{"compound": "monoclinic hafnium(IV) oxide", "space_group": "P2₁/c", "system": "Si-for-Hf substitution next to a Si-for-Hf substitution, total magnetic moment 0 μB for q = -2 and 1 μB for q = -3, metastable configuration at q = -2", "method": "HISS", "remark": "a lower electronic state was found; one charge is never the lowest (negative U); the pair isn't bound at some charges; from an extrapolated curve; such values missed their lab check", "reorganisation energy λ for q = -3, starting at the q = -2 equilibrium geometry [eV]": 3.37}